DFT results

Ta₂W₃ (110) surface (P4/mmm, No. 123), 9.0 Å thick by optB88-vdW (remark: doubtful: it includes the strain energy of another functional's geometry) => surface energy 3.14 J/m²
GeSi5C2 (P3m1), S substituting for C (next to 4 Si), 1 in 8 by MACE-MPA-0 (machine-learned potential) (remark: doubtful: the cell, or its vacuum, may be too small for this result) => substitution energy -0.16 eV
Hf₂GaN (R3m, No. 160) by HSE06 hybrid DFT (remark: doubtful: it includes the strain energy of another functional's geometry) => formation energy -1.15 eV per atom
Ta₄Ga₂C (Pbam, No. 55) by MACE-MPA-0 (machine-learned potential) => formation energy -0.35 eV per atom